compound & system & method & remark & result \\
\hline
reconstructed F-terminated amorphous Al₂O₃ & recoil ejection of AlF2 from the surface, kick along the outward normal to the group AlF2 as a whole with ligands that it shared with its neighbours, which has 4 Al-O and 2 F-Al bonds to the surface and whose Al lies 2.99 Å below the highest atom, 1.11 nm² cell at 0 K & DFT-r2SCAN & not checked against measurements; a learned potential made the glass & E_removal (neutral AlF₂ to infinite separation, unrelaxed) 13.09 eV \\
a-HfO₂ with OH at 6.7 per nm², then fluorine-substituted (F for OH, 3.3 per nm²) & recoil ejection of HfF2 from the surface, kick along the outward normal to the group HfF2 as a whole with ligands that it shared with its neighbours, which has 4 Hf-O and 1 F-Hf bonds to the surface and whose Hf lies 1.91 Å below the highest atom, 1.19 nm² cell at 0 K & RPBE on r2SCAN geometries & not checked against measurements; a learned potential made the glass & E_removal (neutral HfF₂ to infinite separation, unrelaxed) 14.44 eV \\
Si₀.₅Ge₀.₅(100)-(2×1) with one H on each dimer atom, then H replaced by Cl at 1.6 per nm² & recoil ejection of SiCl from the surface, kick along the outward normal to the group SiCl as a whole, which has 3 Si-Ge bonds to the surface and whose Si lies 1.94 Å below the highest atom, 1.22 nm² cell at 0 K & PBEsol on r2SCAN geometries & not checked against measurements & E_removal (neutral SiCl to infinite separation, unrelaxed) 5.81 eV \\
initially clean Mo(110) surface with S at a coverage of 14.3 × 10¹⁴ cm⁻² & recoil ejection of S from the surface, kick along the outward normal to the S atom, which has 1 S-Mo bond to the surface and is outermost, 0.84 nm² cell at 0 K & PBEsol on r2SCAN geometries & the same calculation in r2SCAN missed its lab check on differences between elements' cohesive energies & rigid dissociation energy for loss of neutral S (no atoms relaxed) 5.24 eV \\
H-terminated Si(111) (one H per surface Si) after addition of 2.6 HCl per nm² & recoil ejection of Si from the surface, kick along the outward normal to the Si atom and not to its ligands, which has 1 Si-Si and 3 Si-Cl bonds to the surface or its ligands and lies 0.82 Å below the highest atom, 1.15 nm² cell at 0 K & DFT-r2SCAN & this method missed its lab check on differences between elements' cohesive energies & rigid dissociation energy for loss of neutral Si (no atoms relaxed) 12.29 eV \\
initially clean Cu(111) surface with Cl at a coverage of 18.2 × 10¹⁴ cm⁻² & recoil ejection of Cl from the surface, kick along the outward normal to the Cl atom, which has 2 Cl-Cu bonds to the surface and is outermost, 0.66 nm² cell at 0 K & RPBE on r2SCAN geometries & the same calculation in r2SCAN missed its lab check on differences between elements' cohesive energies & rigid dissociation energy for loss of neutral Cl (no atoms relaxed) 3.27 eV \\
bare anatase TiO2(001) & recoil ejection of O from the surface, kick along the outward normal to the O atom, which has 2 O-Ti bonds to the surface and lies 0.01 Å below the highest atom, 1.28 nm² cell at 0 K & PBEsol on r2SCAN geometries & not checked against measurements & rigid dissociation energy for loss of neutral O (no atoms relaxed) 9.05 eV \\
fluorinated m-ZrO₂ (001) with bridging F at 7.5 per nm² & recoil ejection of ZrF from the surface, kick along the outward normal to the group ZrF as a whole with ligands that it shared with its neighbours, which has 4 Zr-O, 1 Zr-F and 1 F-Zr bonds to the surface and whose Zr lies 1.14 Å below the highest atom, 1.07 nm² cell at 0 K & PBEsol on r2SCAN geometries & not checked against measurements & E_removal (neutral ZrF to infinite separation, unrelaxed) 20.19 eV \\
α-quartz SiO₂(0001) bearing 9.7 geminal silanols/nm² in which 9.7 OH/nm² were exchanged for Cl & recoil ejection of SiCl3 from the surface, kick along the outward normal to the group SiCl3 as a whole, which has 1 Si-O bond to the surface and whose Si lies 1.94 Å below the highest atom, 1.44 nm² cell at 0 K & DFT-r2SCAN & not checked against measurements & E_removal (neutral SiCl₃ to infinite separation, unrelaxed) 5.38 eV \\
initially bare Al(111), then modified (added O: 4.8 per nm²) & recoil ejection of O from the surface, kick along the outward normal to the O atom, which has 3 O-Al bonds to the surface and lies 0.01 Å below the highest atom, 0.83 nm² cell at 0 K & PBEsol on r2SCAN geometries & the same calculation in r2SCAN missed its lab check on differences between elements' cohesive energies; may be of another electronic state than r2SCAN's & rigid dissociation energy for loss of neutral O (no atoms relaxed) 8.15 eV \\
fluorinated cubic bixbyite In₂O₃(111) with 3.4 bridging F/nm² & recoil ejection of O from the surface, kick 25° from the outward normal at a random open azimuth to the O atom, which has 3 O-In bonds to the surface and lies 0.63 Å below the highest atom, 1.78 nm² cell at 0 K & PBEsol on r2SCAN geometries & not checked against measurements & rigid dissociation energy for loss of neutral O (no atoms relaxed) 6.35 eV \\
AlN(0001), with NH2 on three in four of the top Al atoms and NH3 on the rest & recoil ejection of NH3 from the surface, kick along the outward normal to the group NH3 as a whole, which has 1 N-Al bond to the surface and whose N lies 0.61 Å below the highest atom, 1.00 nm² cell at 0 K & RPBE on r2SCAN geometries & not checked against measurements & E_removal (neutral NH₃ to infinite separation, unrelaxed) 1.59 eV \\
F/H-terminated GaN(101̄0) surface, with one F atop every topmost Ga and one H atop every topmost N & recoil ejection of H from the surface, kick along the outward normal to the H atom, which has 1 H-N bond to the surface and lies 0.65 Å below the highest atom, 0.99 nm² cell at 0 K & RPBE on r2SCAN geometries & not checked against measurements & rigid dissociation energy for loss of neutral H (no atoms relaxed) 4.93 eV \\